crystal  case  theory  remark  result
indium zinc oxide (amorphous, 5 In per 1 Zn)  In atom (bonded to 5 O at 2.10 to 2.15 Å), defect-free quenched configuration #6  HSE06 on r2SCAN geometries  such values missed their lab check, which had only other elements; a learned potential made the glass  C_Q (e²qQ/h) of ¹¹⁵In 231 MHz
In-Ga-Zn oxide (amorphous, 10:1:1 metal atomic ratio)  In atom (bonded to 6 O at 2.08 to 2.60 Å), defect-free quenched configuration #6  HSE06 on r2SCAN geometries  such values missed their lab check, which had only other elements; a learned potential made the glass; the sign means little, as η is near 1  C_Q (e²qQ/h) of ¹¹⁵In -213 MHz
indium zinc oxide (amorphous, 1 In per 2 Zn)  In atom (bonded to 6 O at 2.06 to 2.36 Å), defect-free quenched configuration #5  r2SCAN  such values missed their lab check, which had only other elements; a learned potential made the glass; the sign means little, as η is near 1  C_Q (e²qQ/h) of ¹¹⁵In 165 MHz; ηQ 0.95
indium gallium oxide (amorphous, 2 In per 1 Ga)  In atom (bonded to 5 O; to 6 O without the defect; 2.66 Å from the defect) at an O vacancy (charge +2; the missing O was bonded to 4 In; nearest metals In at 2.3 Å, In at 2.3 Å, In at 2.5 Å, In at 2.7 Å and Ga at 3.8 Å)  r2SCAN  such values missed their lab check, which had only other elements; a learned potential made the glass  C_Q (e²qQ/h) of ¹¹⁵In 397 MHz; ηQ 0.22
indium gallium oxide (amorphous, 1 In per 2 Ga)  In atom (bonded to 6 O at 2.12 to 2.35 Å), defect-free quenched configuration #4  r2SCAN  such values missed their lab check, which had only other elements; a learned potential made the glass  C_Q (e²qQ/h) of ¹¹⁵In -200 MHz; ηQ 0.71
amorphous In-Ga-Zn oxide (In:Ga:Zn = 3:2:1)  In atom (bonded to 5 O; 3.90 Å from the defect) at an O vacancy holding two H (charge +2; as one H on metal and a hydroxyl; the missing O was bonded to 3 In and 1 Ga; nearest metals In at 2.1 Å, In at 2.2 Å, Ga at 2.4 Å, In at 2.4 Å and Ga at 3.7 Å)  r2SCAN  such values missed their lab check, which had only other elements; a learned potential made the glass  C_Q (e²qQ/h) of ¹¹⁵In -85 MHz; ηQ 0.75
indium gallium oxide (amorphous, 1 In per 1 Ga)  In atom (with a share of the trapped electrons; neighbours O at 2.08, 2.10, 2.12 and 2.19 Å; nearest metal In at 3.00 Å; 1.97 Å from the defect) at an O vacancy (charge 0; the missing O was bonded to 3 In and 1 Ga; nearest metals In at 1.6 Å, In at 2.0 Å, Ga at 2.4 Å, In at 2.4 Å and In at 3.7 Å)  LAK on r2SCAN geometries  such values missed their lab check, which had only other elements; a learned potential made the glass  C_Q (e²qQ/h) of ¹¹⁵In 193 MHz; ηQ 0.81
amorphous InGaZnO4 (cooled at 3 K/ps)  In atom (bonded to 6 O; 2.86 Å from the defect) at interstitial H (charge +1; as a hydroxyl; nearest metals Ga at 2.4 Å, Zn at 2.5 Å, In at 2.9 Å, Zn at 3.0 Å and Ga at 3.3 Å)  r2SCAN  such values missed their lab check, which had only other elements; a learned potential made the glass  C_Q (e²qQ/h) of ¹¹⁵In 194 MHz; ηQ 0.78
In-Ga-Zn oxide (amorphous, 1:4:1 metal atomic ratio)  In atom (bonded to 5 O; 3.49 Å from the defect) at interstitial H (charge -1; as H on metal; nearest metals Zn at 1.7 Å, Zn at 1.7 Å, Ga at 2.6 Å, Ga at 3.1 Å and In at 3.3 Å)  LAK on r2SCAN geometries  such values missed their lab check, which had only other elements; a learned potential made the glass; usually not the lowest form at this charge  C_Q (e²qQ/h) of ¹¹⁵In 372 MHz
In-Ga-Zn oxide (amorphous, 2:3:1 metal atomic ratio)  In atom (bonded to 4 O; to 5 O without the defect; 2.56 Å from the defect) at interstitial H (charge -1; as H on metal; nearest metals Zn at 1.6 Å, Zn at 1.8 Å, In at 2.6 Å, Ga at 3.1 Å and Ga at 3.4 Å)  r2SCAN  such values missed their lab check, which had only other elements; a learned potential made the glass; usually not the lowest form at this charge; includes a lasting rearrangement of the glass  C_Q (e²qQ/h) of ¹¹⁵In 361 MHz; ηQ 0.48
In-Ga-Zn oxide (amorphous, 2:1:1 metal atomic ratio)  In atom (neighbours O at 2.14, 2.15, 2.26 and 2.32 Å; H at 1.73 Å; nearest metal Zn at 3.08 Å; 1.73 Å from the defect) at an O vacancy with one H 2.9 Å away (charge -1; as H on metal; the missing O was bonded to 2 In, 1 Ga and 1 Zn; the metals nearest to the vacant site are Ga at 1.6 Å, In at 1.9 Å, Zn at 2.3 Å, In at 2.3 Å and Zn at 3.0 Å)  HSE06 on r2SCAN geometries  such values missed their lab check, which had only other elements; a learned potential made the glass; it may ionize in a larger cell; metals trap two of the electrons, and in HSE06 such forms are almost never as stable as charge +1  C_Q (e²qQ/h) of ¹¹⁵In -439 MHz; ηQ 0.20
In-Ga-Zn oxide (amorphous, 2:1:3 metal atomic ratio)  In atom (bonded to 5 O and 1 H; to 6 O without the defect; 2.03 Å from the defect) at an O vacancy holding two H (charge +2; as one H on metal and a hydroxyl; the missing O was bonded to 3 In and 1 Zn; nearest metals In at 2.1 Å, In at 2.1 Å, Zn at 2.5 Å, In at 2.6 Å and Zn at 3.2 Å)  HSE06 on r2SCAN geometries  such values missed their lab check, which had only other elements; a learned potential made the glass  C_Q (e²qQ/h) of ¹¹⁵In 78 MHz